## Ga₂AgAsSe₂ (No. 119), H at an interstitial site, at the defect's most favorable μ limit
r2SCAN+rVV10 with HSE06 band edges results
remark: further charges may be stable
defect formation energy ΔH_D,q (q = +1, E_F = E_V): 1.03 eV
defect formation energy ΔH_D,q (q = -1, E_F = E_V): 2.79 eV

## wurtzite BP, P-site Si, at the defect's most favorable μ limit
r2SCAN with HSE06 band edges results
defect formation energy ΔH_D,q (q = 0, E_F = E_V): 1.43 eV
defect formation energy ΔH_D,q (q = -1, E_F = E_V): 1.50 eV

## Ag2Al2Se3S (C2), Se vacancy, site 2a at 0 0.71 0, in the growth that favours it most
r2SCAN with HSE06 band edges results
formation energy (E_F = E_g/2): 2.17 eV

## theta-Al₂O₃, Al-site Si paired with an Al-site vacancy
HSE06 results
remark: the host may rearrange around Si_Al–v_Al(-1)
E_b for Si(Al)⁺¹ + V(Al)⁻² -> (Si(Al)–V(Al))⁻¹ (isolated defects minus complex): 1.04 eV

## beta-Ga2O3 (C2/m), Si on Ga's site next to Ti on Ga's site
HSE06 results
total magnetisation (charge state +2): 0 μ_B
total magnetisation (charge state +1): 1 μ_B

## InGaZnO4 (P2/m), W on In's site, an ordered alloy
r²SCAN results
remark: W_In(+3) may not be converged
(+2/+3) charge transition level above the VBM: 1.22 eV

## C₁₅H₁₆AgN₃O₃S (No. 2), (010) face, outermost layer H (out of 3 H), subsurface H, a half-occupied layer of C, C, 2 H, H, C, 2 H (out of 3 H) and C, from the bulk band edges
r2SCAN+rVV10 results
VBM depth below vacuum: 4.43 eV

## MgMnIn4Se8 (R3m), (0001) surface, ending in 2.5 Se (out of 4 Se) over 3 In
r2SCAN+rVV10 results
workfunction: 4.70 eV